Simulation summary

When Cd2 Te3 Zn1 (space group P3m1) (-2.4% biaxial strain in the (0001) plane) is calculated with PBE, the volume per atom is 32.9 Å^3/atom. We ran PBE on MgCu2Zn2O5 (space group R3m) and found that its volume per atom is 12.1 Å^3/atom.